Q: What does WC give for MgNiPCl (space group I-4m2) (remark: doubtful: it includes the strain energy of another functional's geometry)?
A: The formation energy per atom is -0.46 eV per atom.

When Ni3Mn (Pm-3m) is measured, the ordered moment is 3.18 μB (Cu3Au type, ordered, for Mn, 298 K, neutron diffraction).
Q: What does TPSS give for L12 Ni3Mn (space group Pm-3m)?
A: The DOS near E_F (about ±0.2 eV) is 0.860 states/eV per atom, the degree of spin polarisation around E_F is 2.67 % and the maximum spin magnetic moment on a single atom is 3.212 Bohr magnetons.

Q: What does PW91 give for Ta2RuN3 (space group P-6)?
A: The DOS near E_F (about ±0.2 eV) is 0.693 states/eV per atom.

Task: estimate the DFT-PBEsol result for Ti3CrN4 (space group Pm-3m).
Answer: atomic volume 9.1 Å^3/atom